We ran r2SCAN on SrPbGeO4 (P212121) and found that its Pb 6s electron count per atom (filled states) is 1.8, its VBM-referenced center of mass of the occupied Pb 6s partial DOS is -5.39 eV, its Pb 6p electron count per atom (filled states) is 1.0, its VBM-referenced center of mass of the occupied Pb 6p partial DOS is -2.36 eV, its Ge 4s electron count per atom (filled states) is 0.5 and its VBM-referenced center of mass of the occupied Ge 4s partial DOS is -6.47 eV.
We ran r2SCAN on Ba4Ir3O10 (P21/c) and found that its Ba 5p electron count per atom (filled states) is 5.9, its normalized first moment of the occupied Ba 5p projected density of states about E$_F$ is -12.19 eV, its Ir 5d electron count per atom (filled states) is 6.7, its normalized first moment of the occupied Ir 5d projected density of states about E$_F$ is -3.87 eV, its O 2p electron count per atom (filled states) is 5.0 and its normalized first moment of the occupied O 2p projected density of states about E$_F$ is -3.89 eV.
We ran r2SCAN+rVV10 on CaAl2Si2-type BaCd2As2 (P-3m1) and found that its Ba 5p electron count per atom (filled states) is 6.0, its VBM-referenced center of mass of the occupied Ba 5p partial DOS is -13.38 eV, its Cd 4d electron count per atom (filled states) is 10, its VBM-referenced center of mass of the occupied Cd 4d partial DOS is -8.73 eV, its As 4s electron count per atom (filled states) is 1.8 and its VBM-referenced center of mass of the occupied As 4s partial DOS is -10.35 eV.
We ran r2SCAN on ordered Hf$_{0.5}$Zr$_{0.5}$In (Cmmm, No. 65) and found that its In 5p electron count per atom (filled states) is 2.3 and its normalized first moment of the occupied In 5p projected density of states about E$_F$ is -2.99 eV.
We ran r2SCAN on the V-Rh-Pd compound V$_3$Rh$_2$Pd$_3$ (Immm, No. 71) and found that its V 3d electron count per atom (filled states) is 3.8, its normalized first moment of the occupied V 3d projected density of states about E$_F$ is -1.98 eV, its Rh 4d electron count per atom (filled states) is 8.2, its normalized first moment of the occupied Rh 4d projected density of states about E$_F$ is -3.12 eV, its Pd 4d electron count per atom (filled states) is 9.2 and its normalized first moment of the occupied Pd 4d projected density of states about E$_F$ is -3.74 eV.
We ran r2SCAN+U+rVV10 on CaMn(HAsO$_4$)$_2$·2H$_2$O (P-1, No. 2) and found that its Mn 3d electron count per atom (filled states) is 5.2, its VBM-referenced center of mass of the occupied Mn 3d partial DOS is -1.97 eV, its H 1s electron count per atom (filled states) is 0.3, its VBM-referenced center of mass of the occupied H 1s partial DOS is -7.97 eV, its As 4s electron count per atom (filled states) is 0.5 and its VBM-referenced center of mass of the occupied As 4s partial DOS is -9.91 eV.
When IrSbTe (P2$_1$3, No. 198) is calculated with r2SCAN, the Te 5s electron count per atom (filled states) is 1.8, the VBM-referenced center of mass of the occupied Te 5s partial DOS is -11.78 eV, the Te 5p electron count per atom (filled states) is 4.1 and the VBM-referenced center of mass of the occupied Te 5p partial DOS is -3.63 eV.
When the La-Sc compound LaSc$_3$ (Imm2, No. 44) is calculated with r2SCAN, the La 5d electron count per atom (filled states) is 2.9, the normalized first moment of the occupied La 5d projected density of states about E$_F$ is -1.16 eV, the La 4f electron count per atom (filled states) is 0.1, the normalized first moment of the occupied La 4f projected density of states about E$_F$ is -0.52 eV, the Sc 3d electron count per atom (filled states) is 1.7 and the normalized first moment of the occupied Sc 3d projected density of states about E$_F$ is -0.79 eV.
When the Ta-Rh-Ga compound Ta$_2$RhGa$_3$ (P6$_3$/mmc, No. 194) is calculated with r2SCAN, the Ta 5d electron count per atom (filled states) is 4.0, the normalized first moment of the occupied Ta 5d projected density of states about E$_F$ is -2.05 eV, the Rh 4d electron count per atom (filled states) is 8.3, the normalized first moment of the occupied Rh 4d projected density of states about E$_F$ is -3.10 eV, the Ga 4s electron count per atom (filled states) is 0.9 and the normalized first moment of the occupied Ga 4s projected density of states about E$_F$ is -7.84 eV.
When the Hf-Ti-Mn-In compound HfTiMnIn (P4mm, No. 99) is calculated with r2SCAN, the In 5s electron count per atom (filled states) is 1.1, the normalized first moment of the occupied In 5s projected density of states about E$_F$ is -6.29 eV, the In 5p electron count per atom (filled states) is 2.5 and the normalized first moment of the occupied In 5p projected density of states about E$_F$ is -2.97 eV.
When C6H9Br2IN2 (P-1) is calculated with r2SCAN+rVV10, the I 5p electron count per atom (filled states) is 4.8, the VBM-referenced center of mass of the occupied I 5p partial DOS is -1.53 eV, the Br 4p electron count per atom (filled states) is 5.4 and the VBM-referenced center of mass of the occupied Br 4p partial DOS is -1.57 eV.
When the La-Y-Ni compound LaYNi$_{10}$ (Pmmm, No. 47) is calculated with r2SCAN, the Ni 3d electron count per atom (filled states) is 8.8 and the normalized first moment of the occupied Ni 3d projected density of states about E$_F$ is -1.94 eV.
We ran r2SCAN on ScZr2Cu2 (P4/mbm) and found that its Sc 3d electron count per atom (filled states) is 1.7, its normalized first moment of the occupied Sc 3d projected density of states about E$_F$ is -1.31 eV, its Zr 4d electron count per atom (filled states) is 3.3, its normalized first moment of the occupied Zr 4d projected density of states about E$_F$ is -1.74 eV, its Cu 3d electron count per atom (filled states) is 9.6 and its normalized first moment of the occupied Cu 3d projected density of states about E$_F$ is -3.69 eV.
We ran r2SCAN on the yttrium nickel boride Y$_3$Ni$_{13}$B$_2$ (P6/mmm, No. 191) and found that its Y 4d electron count per atom (filled states) is 2.2, its normalized first moment of the occupied Y 4d projected density of states about E$_F$ is -2.90 eV, its Ni 3d electron count per atom (filled states) is 8.8, its normalized first moment of the occupied Ni 3d projected density of states about E$_F$ is -2.07 eV, its B 2p electron count per atom (filled states) is 2.7 and its normalized first moment of the occupied B 2p projected density of states about E$_F$ is -4.47 eV.
When Ba2NiBiN (P4/mmm) is calculated with r2SCAN+rVV10, the Bi 6p electron count per atom (filled states) is 4.4, the normalized first moment of the occupied Bi 6p projected density of states about E$_F$ is -1.82 eV, the N 2p electron count per atom (filled states) is 4.4 and the normalized first moment of the occupied N 2p projected density of states about E$_F$ is -3.69 eV.
We ran r2SCAN on the neodymium gold phosphide Nd$_2$AuP$_3$ (Pnma, No. 62) and found that its Nd 5d electron count per atom (filled states) is 2.1, its normalized first moment of the occupied Nd 5d projected density of states about E$_F$ is -3.45 eV, its Au 5d electron count per atom (filled states) is 9.5, its normalized first moment of the occupied Au 5d projected density of states about E$_F$ is -5.39 eV, its P 3p electron count per atom (filled states) is 3.8 and its normalized first moment of the occupied P 3p projected density of states about E$_F$ is -3.49 eV.
We ran r2SCAN on double perovskite NdSr$_2$SbO$_6$ and found that its Nd 5d electron count per atom (filled states) is 1.3, its VBM-referenced center of mass of the occupied Nd 5d partial DOS is -2.13 eV, its Sb 5s electron count per atom (filled states) is 0.7, its VBM-referenced center of mass of the occupied Sb 5s partial DOS is -6.94 eV, its Sb 5p electron count per atom (filled states) is 1.1 and its VBM-referenced center of mass of the occupied Sb 5p partial DOS is -3.75 eV.
When the Sc-Rh-Ga compound Sc$_3$Rh$_2$Ga$_9$ (Immm, No. 71) is calculated with r2SCAN, the Sc 3d electron count per atom (filled states) is 1.8, the normalized first moment of the occupied Sc 3d projected density of states about E$_F$ is -2.20 eV, the Rh 4d electron count per atom (filled states) is 8.4, the normalized first moment of the occupied Rh 4d projected density of states about E$_F$ is -2.94 eV, the Ga 4s electron count per atom (filled states) is 1.0 and the normalized first moment of the occupied Ga 4s projected density of states about E$_F$ is -7.53 eV.
When Ra$_2$OIF (C2/m, No. 12) is calculated with r2SCAN+rVV10, the O 2p electron count per atom (filled states) is 5.5, the VBM-referenced center of mass of the occupied O 2p partial DOS is -0.43 eV, the I 5p electron count per atom (filled states) is 5.7, the VBM-referenced center of mass of the occupied I 5p partial DOS is -1.97 eV, the F 2p electron count per atom (filled states) is 5.8 and the VBM-referenced center of mass of the occupied F 2p partial DOS is -4.04 eV.
When the cesium cadmium cobalt chloride CsCdCo$_2$Cl$_8$ (P-1, No. 2) is calculated with r2SCAN+U+rVV10, the Cl 3p electron count per atom (filled states) is 5.6 and the VBM-referenced center of mass of the occupied Cl 3p partial DOS is -1.84 eV.
When C$_4$H$_6$N$_2$O$_6$ (P-1, No. 2) is calculated with r2SCAN+rVV10, the C 2p electron count per atom (filled states) is 1.9, the VBM-referenced center of mass of the occupied C 2p partial DOS is -6.71 eV, the H 1s electron count per atom (filled states) is 0.4, the VBM-referenced center of mass of the occupied H 1s partial DOS is -7.43 eV, the O 2p electron count per atom (filled states) is 4.7 and the VBM-referenced center of mass of the occupied O 2p partial DOS is -3.48 eV.
We ran r2SCAN on the La-Y-Rh-Pd compound LaYRhPd (F-43m, No. 216) and found that its Rh 4d electron count per atom (filled states) is 8.4, its normalized first moment of the occupied Rh 4d projected density of states about E$_F$ is -2.27 eV, its Pd 4d electron count per atom (filled states) is 9.2 and its normalized first moment of the occupied Pd 4d projected density of states about E$_F$ is -3.43 eV.
When ZrTiO4 (Cmmm) is calculated with r2SCAN, the Zr 4d electron count per atom (filled states) is 1.7, the VBM-referenced center of mass of the occupied Zr 4d partial DOS is -3.57 eV, the Ti 3d electron count per atom (filled states) is 1.9, the VBM-referenced center of mass of the occupied Ti 3d partial DOS is -3.46 eV, the O 2p electron count per atom (filled states) is 4.9 and the VBM-referenced center of mass of the occupied O 2p partial DOS is -2.55 eV.
We ran r2SCAN on the calcium scandium zirconium nitride CaSc$_3$Zr$_2$N$_6$ (C2/m, No. 12) and found that its Sc 3d electron count per atom (filled states) is 1.4, its normalized first moment of the occupied Sc 3d projected density of states about E$_F$ is -3.68 eV, its Zr 4d electron count per atom (filled states) is 2.2, its normalized first moment of the occupied Zr 4d projected density of states about E$_F$ is -4.27 eV, its N 2p electron count per atom (filled states) is 4.3 and its normalized first moment of the occupied N 2p projected density of states about E$_F$ is -3.83 eV.
We ran r2SCAN on the Ba-Sr-Zn compound Ba$_2$Sr$_5$Zn (Pbam, No. 55) and found that its Ba 5p electron count per atom (filled states) is 6.0, its normalized first moment of the occupied Ba 5p projected density of states about E$_F$ is -14.43 eV, its Zn 3d electron count per atom (filled states) is 10 and its normalized first moment of the occupied Zn 3d projected density of states about E$_F$ is -7.14 eV.
We ran r2SCAN on the La-In compound La$_7$In (Fm-3m, No. 225) and found that its In 5p electron count per atom (filled states) is 2.0 and its normalized first moment of the occupied In 5p projected density of states about E$_F$ is -1.44 eV.
We ran r2SCAN+U on EuWF6 (C2/m) and found that its F 2p electron count per atom (filled states) is 5.6 and its normalized first moment of the occupied F 2p projected density of states about E$_F$ is -6.43 eV.
We ran r2SCAN on Rh2PtIn (I4/mmm) and found that its Rh 4d electron count per atom (filled states) is 8.3, its normalized first moment of the occupied Rh 4d projected density of states about E$_F$ is -2.36 eV, its Pt 5d electron count per atom (filled states) is 8.9, its normalized first moment of the occupied Pt 5d projected density of states about E$_F$ is -3.51 eV, its In 5s electron count per atom (filled states) is 1.1 and its normalized first moment of the occupied In 5s projected density of states about E$_F$ is -6.62 eV.
We ran r2SCAN+rVV10 on Eu4OBr6 (P63mc) and found that its Br 4p electron count per atom (filled states) is 5.3 and its VBM-referenced center of mass of the occupied Br 4p partial DOS is -5.20 eV.
When the Ba-Zn-Ga-Al compound BaZn$_2$GaAl (I-4m2, No. 119) is calculated with r2SCAN, the Ba 5p electron count per atom (filled states) is 6.0, the normalized first moment of the occupied Ba 5p projected density of states about E$_F$ is -13.28 eV, the Zn 3d electron count per atom (filled states) is 10, the normalized first moment of the occupied Zn 3d projected density of states about E$_F$ is -7.32 eV, the Ga 4s electron count per atom (filled states) is 1.5 and the normalized first moment of the occupied Ga 4s projected density of states about E$_F$ is -5.87 eV.
When the praseodymium cobalt boride Pr$_2$Co$_5$B$_2$ (Cmcm, No. 63) is calculated with r2SCAN, the Pr 5d electron count per atom (filled states) is 2.6, the normalized first moment of the occupied Pr 5d projected density of states about E$_F$ is -2.45 eV, the Co 3d electron count per atom (filled states) is 7.8, the normalized first moment of the occupied Co 3d projected density of states about E$_F$ is -1.95 eV, the B 2p electron count per atom (filled states) is 2.6 and the normalized first moment of the occupied B 2p projected density of states about E$_F$ is -3.73 eV.
We ran r2SCAN+rVV10 on C$_{17}$H$_{15}$BrOS (P2$_1$, No. 4) and found that its S 3p electron count per atom (filled states) is 4.0, its VBM-referenced center of mass of the occupied S 3p partial DOS is -2.71 eV, its Br 4p electron count per atom (filled states) is 5.0 and its VBM-referenced center of mass of the occupied Br 4p partial DOS is -2.98 eV.